Calculations on a pair made of W replacing In and the O self-interstitial (W_In–O_i) in cubic In2O3 (most stable geometry for each charge state) with DFT-HSE06 (remark: not checked against measurements) yield a relaxation volume for q = +1, E_F at the VBM of 1.5 Å3, a trace of the relaxation volume tensor for q = +1, E_F at the CBM of 7.5 Å3, a min. slope of formation energy vs. (001) biaxial tensile strain across orientational variants of the defect, q = +1, E_F = VBM of -41 meV/%, a max. slope of formation energy vs. (001) biaxial tensile strain across orientational variants of the defect, q = +1, E_F = VBM of -2 meV/%, a rate of change of the formation energy with uniaxial-stress tensile strain along [110], q = +1, Fermi energy at the valence band edge, lowest value over orientations of -42 meV/% and a max ∂E_form/∂ε for [110] uniaxial stress, tension positive, maximum taken over orientations, charge state q = +1, ε_F = VBM of 41 meV/%. With PBEsol on HSE06 geometries, we obtain for an O vacancy (charge 0; 3.5 Å into the amorphous HfO2 from the SiO2/HfO2 interface nearest the channel's upper face; nearest its centre are Hf at 2.0 Å, Hf at 2.0 Å and Hf at 2.2 Å) in a stack of HfO2/SiO2 on Si(001) (remark: atoms' shifts narrowly missed their lab check; one small model of the interface) a defect-induced Hf 4f core-level binding energy shift (initial-state approximation, single atom at 2.0 Å from the defect centre, lower-valued of 2 groups there) of -0.16 eV, a defect-induced ΔE_B(Hf 4f) (initial state, one atom 2.0 Å from the defect center, higher of 2 distinct values there) of -0.04 eV, a defect-induced initial-state Hf 4f core-level shift for one atom 2.2 Å from the defect center of -0.09 eV, a defect-induced initial-state O 1s core-level shift for one atom 2.5 Å from the defect center of 0.15 eV, a mean initial-state O 1s core-level shift (CLS) in binding energy due to the defect for 2 atoms at 2.6 Å from its centre of 0.10 eV and a defect-induced initial-state O 1s core-level shift for one atom 2.7 Å from the defect center of 0.12 eV. Calculations on vacancy-assisted Ir migration in NiSi2 [Fm-3m] (substitutional on the Ni site, paired with V_Ni) with RPBE on r2SCAN geometries (remark: not checked against measurements; an upper bound; activation energies built on it missed their lab check) yield a 3D migration barrier of 3.99 eV and a highest saddle-point energy for solute jumps, relative to the most stable solute–vacancy pair of 2.55 eV. Calculations on a pair made of Ga replacing Hf and a H interstitial defect (Ga_Hf–H_i) in ordered Hf0.5Zr0.5O2 [Pc] (chemically ordered alloy, most stable configuration at every charge state) with DD-r2SCAN (remark: not checked against measurements) yield a relaxation volume ΔV_rel of the 0 charge state of 0.8 Å3, a rate of change of formation energy with (001) in-plane biaxial tensile strain at charge 0 of 9 meV/% and a ∂E_form/∂ε for [100] uniaxial loading with free lateral relaxation, tensile strain positive, charge 0 of -57 meV/%. With LAK on r2SCAN geometries, we obtain for an H atom (neighbours Zn at 1.69 Å (which has 3 O), Ga at 1.70 Å (3 O); nearest O at 2.59 and 2.82 Å) at an O vacancy holding one H (charge 0; as H on metal; the missing O was bonded to 2 Ga and 2 Zn; nearest metals Zn at 1.8 Å, Ga at 2.1 Å, Zn at 2.6 Å, Ga at 2.8 Å and Zn at 3.1 Å) in a-GaZnO (Ga:Zn = 1:1) (remark: a learned potential made the glass; it may ionize in a larger cell; this form is never the stable one in HSE06) an integrated s spin density within the atom's PAW sphere of 0.002 electrons. Calculations on the scission of the Si-N bond of Si(NHSiH3)F2-NHSiH3 (a Si3N4 model cluster) by HF2⁻ in aqueous solution (plus 3 explicit H2O, etchant conc. 1 M, proceeding associatively) with ωB97M-V/SMD//B3LYP-D4 (remark: this method missed its lab check) yield an electronic energy of adduct INT3 minus the sum of the electronic energies of the isolated reactants of -74.1 kJ/mol. With DFT-r2SCAN, we obtain for an O atom (bonded to 3 Zn; 4.00 Å from the defect) at an O vacancy with two H 3.6 and 3.9 Å away (charge +2; as one H on metal and a hydroxyl; the missing O was bonded to 1 In and 3 Zn; the metals nearest to the vacant site are Zn at 1.7 Å, Zn at 2.2 Å, Zn at 2.2 Å, In at 2.5 Å and Zn at 3.0 Å) in a-InGaZnO (In:Ga:Zn = 2:1:3) (remark: such values missed their lab check; a learned potential made the glass) a ¹⁷O quadrupolar coupling constant C_Q of -2.03 MHz and an electric field gradient asymmetry parameter of 0.72. Calculations on V migration by the vacancy mechanism in Ta2C [P-3m1] (on Ta's site, paired with a vacancy of Ta) with DFT-r2SCAN (remark: this method missed its lab check) yield an extrinsic diffusion activation energy (fixed vacancy concentration) of 3.18 eV.